{"formula": "Ag6 O8 Re2 Se1 Te1", "sg": "P2_1", "xc": "HSEsol", "formation energy [eV/atom]": -0.84}
{"formula": "CuAlTa4Te4", "sg": "P422", "xc": "r2SCAN+rVV10", "volume [Å³/atom]": 26.1}
{"formula": "Cd3 Mg3 Se4 Te2", "sg": "P-4m2", "xc": "r2SCAN+rVV10", "density [g/cm³]": 4.60, "energy above competing phases [meV/atom]": 91, "cohesive energy [eV/atom]": 3.03}
{"formula": "Be1 Hg3 S4", "sg": "I-42m", "xc": "r²SCAN", "net magnetic moment [μB/atom]": 0.00}
{"formula": "Co7 Ni3", "sg": "Amm2", "case": "(115)-oriented surface", "xc": "r²SCAN", "adsorption energy of H2O by r2SCAN [eV]": -0.41, "adsorption energy of NH3 by r2SCAN [eV]": -0.73, "adsorption energy of H2O less that of NH3 by r2SCAN [eV]": 0.32}
{"formula": "In1 Ru2 Ta1", "sg": "Fm-3m", "xc": "r²SCAN", "density [g/cm³]": 13.04, "energy above competing phases [meV/atom]": -83, "cohesive energy [eV/atom]": 6.17}
{"formula": "S16 Se10 Ti13", "sg": "P-3m1", "xc": "r2SCAN+rVV10", "formation energy [eV/atom]": -1.40}
{"formula": "Al3 Cr1 Fe1 Mn1 Si3", "sg": "C2/m", "xc": "r²SCAN", "volume [Å³/atom]": 12.0}